{"formula": "1L ZrS2 supported on IrO2(110)", "xc": "r2SCAN+rVV10", "work of adhesion W_adh for rigid separation [J m-2]": 0.389, "sheet-to-surface distance [Å]": 2.26, "WF of the contact [eV]": 6.04, "ΔE_vac on adding the sheet [eV]": -0.135}
{"formula": "tetragonal K2HgO2(110)/monoclinic Ta2O5(100) heterointerface", "xc": "r2SCAN+rVV10 with HSE06 band edges", "valence-band edge of K2HgO2 above that of Ta2O5 [eV]": 0.674, "conduction-band edge of K2HgO2 above that of Ta2O5 [eV]": -0.725}
{"formula": "Tl(0001)/GeO2(0001) (quartz type) interface", "xc": "r2SCAN+rVV10", "remark": "this method failed a lab check: a work of adhesion's change between two substrates", "W_sep [J m-2]": 0.350, "adhesion work (no more than twice the surface energy of the metal) [J m-2]": 0.352, "angle of contact [deg]": 104}
{"formula": "rhombohedral NaNO3(10-11)/antiperovskite Sr3BiN(110) heterointerface", "xc": "r2SCAN+rVV10 with HSE06 band edges", "valence-band edge of NaNO3 above that of Sr3BiN [eV]": -4.68, "conduction-band edge of NaNO3 above that of Sr3BiN [eV]": -0.279}
{"formula": "Rh(001)/rhombohedral perovskite-structured LaAlO3(10−14) interface", "xc": "r2SCAN+rVV10 with HSE06 band edges", "n-type Schottky barrier [eV]": 2.05}
{"formula": "hexagonal Zr(10-10) grown on tetragonal ZrO2(001)", "xc": "r2SCAN+rVV10", "remark": "this method failed a lab check: work of separation", "W_sep [J m-2]": 2.58}
{"formula": "cubic CoAl(110) grown on antiperovskite K3OI(110)", "xc": "r2SCAN+rVV10", "remark": "this method failed a lab check: work of separation", "W_sep [J m-2]": 0.503}
{"formula": "monoclinic Li3TaO4(001)/rhombohedral GeTe(11-20) heterointerface", "xc": "r2SCAN+rVV10 with HSE06 band edges", "valence-band edge of Li3TaO4 above that of GeTe [eV]": -3.95, "conduction-band edge of Li3TaO4 above that of GeTe [eV]": 1.50}
{"formula": "C49 HfGe2", "case": "partner: Zn(0001), face: (1 3 1)", "xc": "DFT-PBEsol", "Wad on Zn(0001) (PBEsol) [J m-2]": 1.25, "PBEsol-calculated adhesion-to-cohesion ratio for contact with zinc (0001)": 1.294, "interface energy with Zn(0001) (PBEsol) [J m-2]": 0.55}
{"formula": "cubic ScPdSb(100) grown on sodalite-type Ca4Al6O13(100)", "xc": "r2SCAN+rVV10", "W_sep [J m-2]": 0.921, "d_min (film–substrate) [Å]": 1.97, "potential step due to the interface dipole [eV]": 1.59}
{"formula": "Fm-3m Al(110) on Pnma Nd2S3(101), fit 3", "xc": "r2SCAN+rVV10", "remark": "this method failed a lab check: work of separation", "W_sep [J m-2]": 0.956}
{"formula": "interface of HgZnS (37.5% Hg) with ZnSSe (37.5% Se) on Hg0.375Zn0.625S(110)", "xc": "HSE06 + spin-orbit coupling", "conduction-band edge of ZnS0.625Se0.375 above that of Hg0.375Zn0.625S [eV]": 0.783, "valence-band edge of Hg0.375Zn0.625S above that of ZnS0.625Se0.375 [eV]": -0.0457, "theoretical Eg(Hg0.375Zn0.625S) [eV]": 1.92, "theoretical Eg(ZnS0.625Se0.375) [eV]": 2.66}